{"compound": "tetragonal Ba2Ga3Sn5 intermetallic", "space_group": "P-4m2", "method": "r2SCAN", "a-axis lattice constant [angstrom]": 5.244, "unit-cell edge length c [angstrom]": 10.52}
{"compound": "tetragonal MgCdSSe", "space_group": "P4/mmm", "system": "substitutional Au on the Mg site (AuMg), substituted fraction x = 1/8", "method": "PBEsol", "a-axis lattice constant [angstrom]": 3.871, "unit-cell edge length c [angstrom]": 5.424, "average distance from the dopant site to its 6 nearest neighbors [angstrom]": 2.713, "volume change per atom [%]": 0.829}
{"compound": "rhombohedral In5Al3P7As", "space_group": "R3m", "method": "r2SCAN", "a-axis lattice constant [angstrom]": 4.076, "unit-cell edge length c [angstrom]": 80.14}
{"compound": "tetragonal AgCu2Cl4 (silver copper chloride)", "space_group": "P-42m", "system": "substitutional Zn on the Cu site (ZnCu), substituted fraction x = 1/8", "method": "PBEsol", "a-axis lattice constant [angstrom]": 5.206, "unit-cell edge length c [angstrom]": 5.904, "average distance from the dopant site to its 4 nearest neighbors [angstrom]": 2.273, "volume change per atom [%]": 1.129}
{"compound": "A-type Y2O3", "space_group": "P-3m1", "system": "P substituting for O (6-fold site), 1 in 27", "method": "HSE06", "a-axis lattice constant [angstrom]": 3.670, "unit-cell edge length c [angstrom]": 5.945, "average distance from the dopant site to its 6 nearest neighbors [angstrom]": 2.724, "volume change per atom [%]": 3.083}
{"compound": "orthorhombic Pb3SeTe2", "space_group": "Immm", "method": "r2SCAN", "a-axis lattice constant [angstrom]": 4.532, "unit-cell parameter b [angstrom]": 6.435, "unit-cell edge length c [angstrom]": 13.61, "density ρ [g/cc]": 7.998, "mean distance to the closest neighbouring atom [angstrom]": 3.164, "minimum distance between any two atoms [angstrom]": 3.106}
{"compound": "trigonal HfTa3C2As2", "space_group": "P3m1", "method": "r2SCAN", "a-axis lattice constant [angstrom]": 3.347, "unit-cell edge length c [angstrom]": 11.96}
{"compound": "trigonal W3MoS2Se6", "space_group": "P3m1", "method": "r2SCAN+D3(BJ)", "a-axis lattice constant [angstrom]": 3.266, "unit-cell edge length c [angstrom]": 25.77}
{"compound": "triclinic Ag2CuAsO4", "space_group": "P1", "system": "substitutional S on the O site (SO) (site 3 of 4), substituted fraction x = 1/16", "method": "r2SCAN", "a-axis lattice constant [angstrom]": 5.096, "unit-cell parameter b [angstrom]": 5.069, "unit-cell edge length c [angstrom]": 5.415, "mean separation between the doped site and its nearest neighbour (NN) [angstrom]": 2.168, "volume change per atom [%]": 3.129}
{"compound": "GeSi12C", "space_group": "R3m", "system": "P substituting for Ge, 1 in 4", "method": "r2SCAN", "a-axis lattice constant [angstrom]": 3.761, "unit-cell edge length c [angstrom]": 64.60, "average distance from the dopant site to its 4 nearest neighbors [angstrom]": 2.325, "volume change per atom [%]": -0.575}
{"compound": "Zr4Co7Ge6", "space_group": "Im-3m", "system": "Mn substituting for Zr, 12.5% Mn", "method": "r2SCAN", "remark": "doubtful: the cells may be in different spin or electronic states, so their differences needn't come from the stated change", "a-axis lattice constant [angstrom]": 7.848, "volume change per atom [%]": 0.844}
{"compound": "3R delafossite YCuO2", "system": "substitutional Rh on the Cu site (RhCu), substituted fraction x = 1/7", "method": "HSE06", "a-axis lattice constant [angstrom]": 3.535, "unit-cell edge length c [angstrom]": 17.14, "average distance from the dopant site to its 2 nearest neighbors [angstrom]": 1.909, "volume change per atom [%]": 0.808}
{"compound": "SrPd2Bi2", "space_group": "P-1", "system": "Mg substituting for Bi (5-fold site), 1 in 12", "method": "PBEsol", "a-axis lattice constant [angstrom]": 4.744, "unit-cell parameter b [angstrom]": 4.943, "unit-cell edge length c [angstrom]": 10.54, "average distance from the dopant site to its 5 nearest neighbors [angstrom]": 2.682, "volume change per atom [%]": -0.773}
{"compound": "monoclinic Be3Cd2Zn2Se7 (beryllium cadmium zinc selenide)", "space_group": "Cm", "system": "substitutional As on the Se site (AsSe) (site 2 of 7), substituted fraction x = 1/21", "method": "r2SCAN", "a-axis lattice constant [angstrom]": 6.793, "unit-cell parameter b [angstrom]": 3.922, "unit-cell edge length c [angstrom]": 23.07, "average distance from the dopant site to its 4 nearest neighbors [angstrom]": 2.321, "volume change per atom [%]": -0.300}
{"compound": "CsCl-type RhAl", "system": "substitutional Li on the Rh site (LiRh), substituted fraction x = 1/32", "method": "r2SCAN", "a-axis lattice constant [angstrom]": 2.978, "average distance from the dopant site to its 8 nearest neighbors [angstrom]": 2.565, "volume change per atom [%]": 0.010}
{"compound": "orthorhombic Ge2Si3C3", "space_group": "Amm2", "method": "PBEsol", "a-axis lattice constant [angstrom]": 3.255, "unit-cell parameter b [angstrom]": 6.828, "unit-cell edge length c [angstrom]": 9.561}
{"compound": "orthorhombic perovskite ScAlO3", "system": "substitutional C on the O site (CO) (site 1 of 2), 8.33% C doping", "method": "HSE06", "a-axis lattice constant [angstrom]": 5.205, "unit-cell parameter b [angstrom]": 7.454, "unit-cell edge length c [angstrom]": 4.934, "average distance from the dopant site to its 4 nearest neighbors [angstrom]": 2.143, "volume change per atom [%]": 3.479}
{"compound": "SrAgCu intermetallic", "system": "thin film exposing the (11-20) face, around 11 Å in thickness", "method": "PBEsol", "a-axis lattice constant [angstrom]": 4.064, "unit-cell parameter b [angstrom]": 7.746, "mean distance to the closest neighbouring atom [angstrom]": 2.764, "vertical height h between the lowest and highest atoms [angstrom]": 8.958}
{"compound": "Rh2O3(II)", "system": "substitutional Se on the O site (SeO) (site 1 of 2), substituted fraction x = 1/24", "method": "r2SCAN", "a-axis lattice constant [angstrom]": 7.305, "unit-cell parameter b [angstrom]": 5.242, "unit-cell edge length c [angstrom]": 5.483, "average distance from the dopant site to its 4 nearest neighbors [angstrom]": 2.221, "volume change per atom [%]": 3.441}
{"compound": "tetragonal TiPd6In intermetallic", "space_group": "P4/mmm", "system": "substitutional vanadium on the Ti site, substituted fraction x = 1/4", "method": "r2SCAN", "a-axis lattice constant [angstrom]": 3.943, "unit-cell edge length c [angstrom]": 7.874, "average distance from the dopant site to its 12 nearest neighbors [angstrom]": 2.726, "volume change per atom [%]": -0.409}
{"compound": "MgOsO4 (magnesium osmium oxide)", "system": "thin film exposing the (010) face, thickness ≈ 13 Å, indexed as {110} in the underlying tetragonal cell", "method": "PBEsol", "a-axis lattice constant [angstrom]": 3.127, "unit-cell parameter b [angstrom]": 6.399, "mean distance to the closest neighbouring atom [angstrom]": 1.904, "vertical height h between the lowest and highest atoms [angstrom]": 12.31}
{"compound": "hexagonal CaFe6Ge6 (calcium iron germanide)", "space_group": "P6/mmm", "system": "substitutional Ru on the Fe site (RuFe), substituted fraction x = 1/18", "method": "PBEsol", "remark": "doubtful", "a-axis lattice constant [angstrom]": 5.015, "unit-cell edge length c [angstrom]": 8.013, "average distance from the dopant site to its 10 nearest neighbors [angstrom]": 2.571, "volume change per atom [%]": 1.157}
{"compound": "orthorhombic SrSnO3 (strontium tin oxide)", "space_group": "Imma", "system": "substitutional As on the Sn site (AsSn), substituted fraction x = 1/6", "method": "r2SCAN", "a-axis lattice constant [angstrom]": 5.697, "unit-cell parameter b [angstrom]": 8.029, "unit-cell edge length c [angstrom]": 5.737, "average distance from the dopant site to its 6 nearest neighbors [angstrom]": 1.953, "volume change per atom [%]": -1.075}
{"compound": "trigonal BeZn3Te4 (beryllium zinc telluride)", "space_group": "P3m1", "method": "r2SCAN", "a-axis lattice constant [angstrom]": 4.235, "unit-cell edge length c [angstrom]": 13.98}
{"compound": "tetragonal Cd4S3Se", "space_group": "P-4m2", "method": "r2SCAN", "a-axis lattice constant [angstrom]": 4.204, "unit-cell edge length c [angstrom]": 11.87}
{"compound": "tetragonal MgCdZnO3 (magnesium cadmium zinc oxide)", "space_group": "P-4m2", "system": "substitutional N on the O site (NO) (next to 2 Cd and 2 Zn), substituted fraction x = 1/24", "method": "r2SCAN", "a-axis lattice constant [angstrom]": 3.321, "unit-cell edge length c [angstrom]": 14.33, "average distance from the dopant site to its 4 nearest neighbors [angstrom]": 2.086, "volume change per atom [%]": 0.123}
{"compound": "monoclinic TaTe3 (tantalum telluride)", "space_group": "P2_1/m", "method": "r2SCAN+D3(BJ)", "a-axis lattice constant [angstrom]": 10.71, "unit-cell parameter b [angstrom]": 3.710, "unit-cell edge length c [angstrom]": 11.53, "density ρ [g/cc]": 8.515, "mean distance to the closest neighbouring atom [angstrom]": 2.851, "∠(a, c) of the conventional cell [deg]": 106.4}
{"compound": "orthorhombic SrO2 (strontium oxide)", "space_group": "Cmcm", "method": "HSE06", "a-axis lattice constant [angstrom]": 5.142, "unit-cell parameter b [angstrom]": 8.279, "unit-cell edge length c [angstrom]": 4.893}
{"compound": "GaAl5As3Sb3", "space_group": "P3m1", "system": "Si substituting for As (next to 3 Al and 1 Ga), 1 in 12", "method": "r2SCAN", "a-axis lattice constant [angstrom]": 4.181, "unit-cell edge length c [angstrom]": 20.67, "average distance from the dopant site to its 4 nearest neighbors [angstrom]": 2.440, "volume change per atom [%]": -0.083}
{"compound": "tetragonal Hf2CuAs4 (hafnium copper arsenide)", "space_group": "P-4m2", "system": "substitutional Zn on the Cu site (ZnCu), substituted fraction x = 1/4", "method": "r2SCAN", "a-axis lattice constant [angstrom]": 3.743, "unit-cell edge length c [angstrom]": 9.230, "average distance from the dopant site to its 4 nearest neighbors [angstrom]": 2.443, "volume change per atom [%]": 1.330}
{"compound": "beta-NaFeO2-type MgSnN2", "method": "r2SCAN", "a-axis lattice constant [angstrom]": 5.913, "unit-cell parameter b [angstrom]": 6.878, "unit-cell edge length c [angstrom]": 5.477}
{"compound": "triclinic WSe6ICl6", "space_group": "P-1", "method": "r2SCAN+D3(BJ)", "a-axis lattice constant [angstrom]": 6.676, "unit-cell parameter b [angstrom]": 7.411, "unit-cell edge length c [angstrom]": 7.999}